{"compound": "Si52N56H16 model of Si-rich a-SiN:H with 13% hydrogen content", "system": "one HF molecule, most favorable site in one cell, center to nearest glass atom 2.32 Å before insertion, shortest contact after insertion 1.67 Å for H–N, no thermal motion", "method": "r2SCAN+rVV10", "remark": "the glass is a bond-switching model; for the intact gas, which may also react with the glass", "net Bader charge on the molecule [e]": -0.10, "internuclear distance of the molecule's bond [Å]": 0.983, "displacement of the most displaced atom of the amorphous host [Å]": 0.11, "strain energy E_strain of the host glass [eV]": 0.08}
{"compound": "CO* → C* + O* on C-precovered Rh(211) (5.6 C atoms/nm²)", "system": "slab area 1.07 × 10⁻¹⁴ cm² per cell", "method": "r2SCAN+rVV10//rev-vdW-DF2", "remark": "the same calculation in rev-vdW-DF2 missed its lab check on clean surfaces' barriers; the surface itself rearranges; the layer has a lower arrangement that the search missed; the layer rearranges into a lower form than its reference; the slab's lower magnetic state isn't used", "forward activation barrier from the adsorbed reactant [eV]": 2.74, "E_TS − E(separately adsorbed products) [eV]": 1.62}
{"compound": "the gas-phase abstraction W((CH3)3CN)2(N(CH3)2)2 + CH3 → W((CH3)3CN)2(CH3NCH2)(N(CH3)2) + CH4", "method": "PW6B95-D3(BJ)//ωB97X-D3(BJ)", "remark": "the same calculation in ωB97M-V missed its lab check on activation energies", "enthalpy barrier at 298 K with respect to the free reactants on the doublet potential energy surface [kJ/mol]": 19.7}
{"compound": "the gas-phase ion-pair formation e⁻ + La(NH2)(NEtMe)2 → La(NEtMe)2⁺ (rearranged) + NH2⁻ + e⁻", "method": "ωB97M-V//ωB97X-D3(BJ)", "remark": "not checked against measurements", "thermodynamic threshold (T = 0 K) [eV]": 7.80}
{"compound": "β-phase Si3N4 (0001) surface functionalized with NH2 at 6.0 groups/nm² and NH at 6.0 groups/nm²", "system": "etch step (*N)2(*NH)Si(CH3) + H2O(g) → (*N)2(*NH)Si(OH) + CH4(g) (H2O replacing CH3), simulation box with 1.50 nm² in-plane area", "method": "RPBE//r2SCAN+rVV10", "remark": "r2SCAN+rVV10 missed its lab check on barriers; a lower path may exist; the saddle may be that of another motion", "E_a (from the adsorbed state) [eV]": 2.51, "E(TS) − E(separated reactants) [eV]": 2.44, "reverse activation barrier with respect to the adsorbed final state [eV]": 3.90}
{"compound": "tetragonal Nb-Al compound NbAl3", "space_group": "#139", "system": "Ag_Nb center, rich limits from the elemental reference phases or the onset of spontaneous vacancy formation, neglecting secondary compound phases", "method": "PBEsol on r2SCAN geometries", "remark": "not checked against measurements", "Ag impurity formation energy in the Nb-rich limit, referenced to bulk Ag [eV]": 2.31, "Ag impurity formation energy in the Al-rich limit, referenced to bulk Ag [eV]": 0.61}
{"compound": "the reaction Ir(C2H4)2(acac)* → Ir(C2H4)(acac)* + C2H4* on Ir(211) precovered with 4.4 Al per nm²", "system": "1.82 nm² cell, acac: acetylacetonate", "method": "harmonic transition-state theory on optB88-vdW//rev-vdW-DF2", "remark": "the same calculation in rev-vdW-DF2 missed its lab check on clean surfaces' barriers; an adsorbed state may be short-lived; DFT didn't follow the whole path; may be too fast, as any rise to the separated fragments isn't counted", "log10 k_fwd (s⁻¹) at 200 °C": 7.8, "log10 k_fwd (s⁻¹) at 300 °C": 9.0, "log10 k_fwd (s⁻¹) at 400 °C": 9.8}
{"compound": "2-atom Sb nanocluster on a bare rutile TiO2(110) support", "system": "most stable configuration found, no reaction with the surface", "method": "r2SCAN+rVV10", "remark": "this method missed its lab check; depends on the slab's thickness", "E_b = [n E_adatom/slab − E_cluster/slab − (n − 1) E_slab]/n [eV]": 0.67, "energy cost of splitting off one atom as an isolated adatom [eV]": 1.34, "cohesive energy per atom of the adsorbed cluster, including its bonding to the surface, vs. free atoms (positive = bound) [eV]": 1.98}